{"formula": "K2LaRuO6", "sg": "Fm-3m", "xc": "LAK", "mean density of states in a window of roughly ±0.4 eV centred on E_F [states/eV per atom]": 0.498}